| formula | space group | case | method | remark | result |
|---|---|---|---|---|---|
| face-centered cubic Au | - | substitutional Al (Al_{Au}) | RPBE | the same calculation in PBEsol missed its lab check | relaxation volume ΔV_rel -3.3 Å^3; slope of the defect formation energy versus biaxial strain in the (111) plane (tensile positive) 15 meV/%; slope of defect formation energy vs. axial tensile strain, uniaxial stress in the [100] direction 2 meV/% |
| a-WO3 with 4.1 OH/nm² (W native oxide model) | - | reaction Hf(NMe2)4 → HfC8H24N4(H2)* (in which the surface's O-H bond parts, with what it took from the surface in brackets; Hf(NMe2)4 = tetrakis(dimethylamido)hafnium) at a full inhibitor layer of trimethoxy(propyl)silane (bound by Si(nPr)(OMe)3 + H* → SiC5H13O2* + CH4O; 2.0 per nm²), less one molecule per cell,, 1.46 nm² surface unit cell, gas-phase pressure of 10 Pa | transition-state theory on HSE06-D3(BJ)//r²SCAN+rVV10 | not checked against measurements; from a constrained structure, not a true saddle; one patch of a glass that a learned potential made; the final products' energy is unknown; with estimated vibrations | log10 of the net rate per site in s⁻¹ at 150 °C, ignoring competing reactions -41.0; log10 of the net rate per site in s⁻¹ at 250 °C, ignoring competing reactions -34.3; log10 of the net rate per site in s⁻¹ at 350 °C, ignoring competing reactions -29.7 |
| amorphous 2:1:1 indium-gallium-zinc oxide | - | In atom (bonded to 6 O and 1 H; to 6 O without the defect; 2.44 Å from the defect) at interstitial H (charge -1; as H on metal; nearest metals Zn at 1.6 Å, In at 2.0 Å, In at 2.4 Å, Zn at 2.8 Å and Ga at 3.7 Å) | DFT-r2SCAN | not checked against measurements; a learned potential made the glass; usually not the lowest form at this charge; includes a lasting rearrangement of the glass; without the cell's charged background, about 0.2 eV higher per unit of positive charge; with the core hole its sign may differ | initial-state In 1s core-level binding energy shift relative to the In average in the defect-free film -0.09 eV; initial-state In 1s core-level binding energy shift relative to the same atom in the defect-free structure 0.21 eV |
| gaseous NbI4 | - | name: niobium tetraiodide | PBE0-D3(BJ)//ωB97X-D3(BJ) | not checked against measurements | IE_v 7.10 eV; first adiabatic ionization energy 7.14 eV; adiabatic electron affinity 2.96 eV |
| wurtzite AlN with Hf on 6.25% of the cation sites and compensating vacancies on 2.08% of the cation sites | - | (0001) film at +1% biaxial strain, one quasi-random Al44Hf3N48 cell, single domain | DFT-PBEsol | not checked against measurements | e33 2.07 C/m2; e31 -0.56 C/m2; e15 -0.28 C/m2; e31,f -1.39 C/m2 |
| gaseous SiH2(OMe) | - | name: dihydrido(methoxo)silicon | ωB97M-V without VV10//ωB97X-D3(BJ) | not checked against measurements | average static electronic dipole polarizability 7.47 Å^3 |
| amorphous 2:2:1 indium-gallium-zinc oxide | - | O atom (bonded to 1 In, 1 Ga and 1 Zn; 3.72 Å from the defect) at interstitial H (charge -1; as a hydroxyl; nearest metals Zn at 2.6 Å, In at 2.7 Å, In at 2.8 Å, In at 3.0 Å and Ga at 3.2 Å) | DFT-r2SCAN | such values missed their lab check; a learned potential made the glass; metals trap two of the electrons, and in HSE06 such forms are almost never as stable as charge +1; includes a lasting rearrangement of the glass; the sign means little, as η is near 1 | electric quadrupole coupling constant C_Q of the O-17 nucleus 5.29 MHz; electric field gradient asymmetry parameter 0.90 |
| gaseous SbEt2 | - | name: diethylantimony | ωB97M-V//ωB97X-D3(BJ) | not checked against measurements | IE_v 7.40 eV; first adiabatic ionization energy 7.23 eV; vertical electron affinity 0.89 eV; adiabatic electron affinity 0.98 eV; vertical photodetachment energy of the anion 0.98 eV |
| non-crystalline In-Ga oxide of metal composition In:Ga = 3:1 | - | In atom (bonded to 6 O; 2.79 Å from the defect) at interstitial H (charge +1; as a hydroxyl; nearest metals In at 2.6 Å, In at 2.7 Å, In at 2.8 Å, Ga at 2.9 Å and In at 3.5 Å) | DFT-r2SCAN | not checked against measurements; a learned potential made the glass; without the cell's charged background, about 0.2 eV higher per unit of positive charge; with the core hole its sign may differ | initial-state In 1s core-level binding energy shift relative to the In average in the defect-free film -0.39 eV; initial-state In 1s core-level binding energy shift relative to the same atom in the defect-free structure 0.14 eV |
| the reaction 7 TiSi(s) + SiH3N(CH3)2(g) → 4 TiSi2(s) + 2 TiC(s) + TiN(s) + 9/2 H2(g) | - | - | RPBE//rev-vdW-DF2 | not checked against measurements | ΔEel for the reaction -0.84 eV; ΔG at 200 °C with each gas at 1 bar -3.38 eV; ΔG at 300 °C with each gas at 1 bar -3.75 eV; ΔG at 400 °C with each gas at 1 bar -4.13 eV |
| wurtzite Al0.75Sc0.25N doped with 8.33% Lu on the cation sites | - | 0 GPa, Al32Sc12Lu4N48 quasirandom supercell, single configuration, one polar domain | DFT-PBEsol | not checked against measurements | C11 286 GPa; C12 146 GPa; C13 129 GPa; C33 199 GPa; C44 94 GPa |
| oxygen vacancy occupied by one hydrogen atom in low-density amorphous InGaZnO4 (ρ = 4.75 g/cm³) | - | site average | HISS + transition-state theory with r²SCAN prefactors | a learned potential made the glass; not checked against measurements | log₁₀ Γ (Γ in s⁻¹), minimum-barrier hop from metal-bonded H to hydroxyl, charge +1, T = 100 °C -5.0; log₁₀ Γ (Γ in s⁻¹), minimum-barrier hop from metal-bonded H to hydroxyl, charge +1, T = 250 °C 0.2; log₁₀ Γ (Γ in s⁻¹), minimum-barrier hop from metal-bonded H to hydroxyl, charge +1, T = 400 °C 3.2 |
| wurtzite AlN doped with 16.7% Y on the cation sites | - | (0001) layer biaxially strained by +3%, one quasi-random Al40Y8N48 structure, one polar domain | r²SCAN+rVV10 | this method missed its lab check | piezoelectric modulus d33,f of a laterally clamped film along the surface normal 9.69 pm/V |
| neutral aqueous hydrolysis of Ga(OH)2(H2O)–AsH2 (a cluster mimicking GaAs) at the Ga–As bond | - | no further explicit waters, etchant at 1 mol/L, hydrolysis | PBE0-D3(BJ)/SMD//B3LYP-D4 | this method missed its lab check; the metal has fewer neighbors than in many solids, so may react far more easily than its film; the metal may hold too few waters; ωB97M-V's barriers on metals are below measured ones | ΔG‡(25 °C, largest rise from reactants or any earlier minimum) 81.9 kJ mol⁻¹; base-10 logarithm of the per-bond Eyring rate (s⁻¹) in neat water at 25 °C -1.6 |
| elementary step CH2N* → CH2* + N* at the Ni/Si-terminated (111) surface of NiSi | - | - | RPBE//rev-vdW-DF2 | - | intrinsic activation energy of the surface step, from the adsorbed reactant 1.61 eV |
| amorphous Al2O3 sandwiched between W(110) electrodes with 6.2 additional O atoms/nm² | - | O atom (bonded to 3 Al at 1.76 to 1.84 Å; 5.3 Å into the amorphous Al2O3 from the electrode's outer plane) in a stack | LAK ΔSCF on r²SCAN geometries | atoms' shifts narrowly missed their lab check; one small model of the interface; the stack has a lower, rebuilt form; the shift's zero is unsure by a few tenths of an eV | core-level shift (CLS) of O 1s from its mean binding energy in amorphous Al2O3 between 3 and 5.5 Å from the metal 0.31 eV |
| single Ir atom on freestanding 1H-WSe2 monolayer with two adjacent Se column vacancies (four Se atoms missing) | - | landing site, 77 atoms in the sheet supercell | r²SCAN+rVV10 | - | highest occupied molecular orbital (HOMO) energy with respect to the vacuum on the atom's side of the sheet -5.07 eV; energy of the lowest unoccupied state referenced to the atom-side vacuum level -4.49 eV |
| bond scission of adsorbed CHCHC that gives CHC* and CH* on Si-terminated MoSi2(112) with the tetragonal crystal structure | - | - | r²SCAN+rVV10//rev-vdW-DF2 | not checked against measurements; the surface itself rearranges | ΔrE for separately adsorbed species -0.06 eV |
| gas-phase insertion Si(CH3)3(N(CH3)2) + SiCl2 → CH3N(CH3)Si(CH3)2SiCl2CH3 | - | - | ωB97M-V//ωB97X-D3(BJ) | - | Eckart tunnelling factor κ at 100 °C for the highest TS 1.1; Eckart tunnelling factor κ at 200 °C for the highest TS 1; Eckart tunnelling factor κ at 300 °C for the highest TS 1; Eckart tunnelling factor κ at 400 °C for the highest TS 1 |
| tetragonal BaTiO3 | - | Cu dopant on a Ba site (Cu_{Ba}) | DFT-HSE06 | the perfect host is probably unstable at 0 K; less sure for a partly filled d or f shell; the host's gap is unsure; this method missed its lab check | charge-state transition level (+/0) referenced to the VBM 1.07 eV; charge-state transition level (+/0) under the CBM 2.30 eV; charge-state transition level (0/-) referenced to the VBM 2.74 eV; charge-state transition level (0/-) under the CBM 0.62 eV |
| methylated a-SiO2 representing SiOCH, with surface densities of 2.8 nm⁻² for Si-CH3 and 1.4 nm⁻² for OH | - | reaction O-H* + Hf(NMe2)4 → O-Hf(NMe2)3* + HNMe2 (Hf(NMe2)4 = tetrakis(dimethylamido)hafnium) at a full inhibitor layer of (dimethylamino)trimethylsilane (bound by SiMe3(NMe2) + H* → SiC3H9* + C2H7N; 0.7 per nm²), 1.45 nm² surface unit cell, gas-phase pressure of 10 Pa | transition-state theory on HSE06-D3(BJ)//r²SCAN+rVV10 | not checked against measurements; from a constrained structure, not a true saddle; one patch of a glass that a learned potential made; the slab may have a lower form; the top may be a constrained point on the way into the layer; with estimated vibrations | log10 of the net rate per site in s⁻¹ at 150 °C, ignoring competing reactions -2.4; log10 of the net rate per site in s⁻¹ at 250 °C, ignoring competing reactions -3.0; log10 of the net rate per site in s⁻¹ at 350 °C, ignoring competing reactions -3.3 |
| SiC | #186 | stacking fault with Zhdanov notation (5,2) on (0001), 4H polytype, Zhdanov notation read towards the Si face | HSE06 on r²SCAN geometries | not checked against measurements | fault energy per unit area 6.8 mJ/m² |
| monoclinic Hf0.5Zr0.5O2 (P21/c) alloyed with Al and W at 6.25% and 3.12% of the metal sites, respectively | - | relaxed lattice parameters and positions (zero stress), one Zr15Hf14Al2WO64 SQS, no configurational averaging | DFT (LDA) | - | direction-averaged clamped-strain static permittivity 18.9; minimum principal value of the static relative permittivity tensor at fixed strain 15.6; intermediate principal value of the clamped static dielectric tensor 19.7; ε_max^S (static, largest principal value) 21.5 |
| non-crystalline Ga-Zn oxide of metal composition Ga:Zn = 1:5 | - | O atom (neighbours Zn at 1.96 Å (which has 4 O), Zn at 1.98 Å (4 O), Zn at 1.98 Å (4 O), Zn at 2.07 Å (4 O); 2.46 Å from the defect) with the most spin in its sphere at interstitial H (charge 0; as H on metal; nearest metals Zn at 1.7 Å, Zn at 1.8 Å, Zn at 3.1 Å, Zn at 3.3 Å and Ga at 3.3 Å) | LAK on r²SCAN geometries | a learned potential made the glass; the structure isn't a minimum in HSE06; this form is never the stable one in HSE06 | s-orbital spin population in the atom's PAW sphere 0.004 electrons; p-electron spin moment of the atom within its PAW sphere 0.153 electrons |
| bare tungsten(110) | - | reaction Mo(C6H6)2 → C12H11Mo* + H* (by C-H scission) at a full inhibitor layer of acetylacetone (enol) (bound by Hacac → C5H7O2* + ½ H2; 2.7 per nm²), 1.48 nm² surface unit cell, gas-phase pressure of 10 Pa | transition-state theory on r²SCAN+rVV10 | not checked against measurements; from a constrained structure, not a true saddle; the top may be a constrained point on the way into the layer; with estimated vibrations | log₁₀ of the Arrhenius prefactor for the surface reaction starting from the adsorbed state, in s⁻¹, at 250 °C 11.0; base-10 logarithm of the unimolecular rate constant from the adsorbed state in s⁻¹ at 250 °C -18.3 |
| Σ13 (320)[001] symmetric tilt grain boundary in L12 Al3Sc | - | - | LAK + Landauer transport | the same calculation in r2SCAN missed its lab check on pure metals' clean boundaries; a lower structure may exist | Sharvin-corrected specific resistance 2.43 fΩ m²; average reflection probability R 58.1 %; area-normalized Landauer conductance 0.2395 ×10¹⁵ S/m² |
| Al(iPr-amd)(C2H5)2 adsorbed on Al-terminated θ-CuAl2(001) | - | iPr-amd: N,N'-diisopropylacetamidinate | optB88-vdW//rev-vdW-DF2 | the same calculation in rev-vdW-DF2 missed its lab check on binding energies | harmonic Gibbs free energy of adsorption at 10 Pa and 200 °C 0.58 eV; harmonic Gibbs free energy of adsorption at 10 Pa and 300 °C 0.95 eV; harmonic Gibbs free energy of adsorption at 10 Pa and 400 °C 1.32 eV |
| regular Si-O bond near the interface of HfO2/SiO2 on Si(001) | - | 1.7 Å into the amorphous SiO2 from interface 1, the upper (001) face of Si against SiO2, total charge 0, reaction: among the atoms of Si-O + H2O, a step that breaks Hf-O and O-H and forms O-H and Si-O | DFT-r2SCAN | one path at one site in one model; not checked against measurements | initial-state energy relative to the isolated neutral site and gas-phase H2O -1.64 eV; EFS relative to neutral site + H2O(g) 0.75 eV |
| the reaction BF* + H* → HF* + B* on Ru(0001) | - | - | harmonic transition-state theory on r²SCAN+rVV10//rev-vdW-DF2 | the same calculation in rev-vdW-DF2 missed its lab check on barriers | base-10 logarithm of the per-site forward rate constant in s⁻¹ at 200 °C and unit coverages -14.2; base-10 logarithm of the per-site forward rate constant in s⁻¹ at 300 °C and unit coverages -9.4; base-10 logarithm of the per-site forward rate constant in s⁻¹ at 400 °C and unit coverages -6.0; log10 kb (s⁻¹ per site, unit coverages) at 300 °C 8.6 |
| Ga2O3 in the amorphous phase | - | O atom (bonded to 3 Ga; 2.88 Å from the defect) at interstitial H (charge -1; as H on metal; nearest metals Ga at 1.5 Å, Ga at 3.0 Å, Ga at 3.1 Å, Ga at 3.1 Å and Ga at 3.2 Å) | HSE06 on r²SCAN geometries | such values missed their lab check; a learned potential made the glass; usually not the lowest form at this charge | electric quadrupole coupling constant C_Q of the O-17 nucleus 6.80 MHz |
| pair of neutral Br and W atoms in vacuum | - | CM-frame energies, classical scattering off the repulsive wall of the lowest electronic state found | scalar-relativistic LDA | not checked against measurements | momentum transfer cross-section σmt at a collision energy of 100 eV 4.83 Å²; momentum transfer cross-section σmt at a collision energy of 300 eV 3.12 Å²; momentum transfer cross-section σmt at a collision energy of 1000 eV 1.75 Å²; momentum transfer cross-section σmt at a collision energy of 3000 eV 0.980 Å² |
| (111) surface of silicon with one H atop every top-layer Si atom | - | etch step (*Si)GeBr3 + H(g) → *Si• + GeHBr3(g) (H• breaking the last Ge-Si back bond, from the Ge side), 1.15 nm² surface cell | HSE06-D3(BJ)//r²SCAN+rVV10 with a ωB97M-V cluster correction | r2SCAN+rVV10 missed its lab check on barriers; its electronic state is in doubt; semilocal DFT tends to lower or remove radicals' barriers; the saddle covers only a later part of the step | highest overall barrier between any state and a later state, with the desorption step counted 0.52 eV |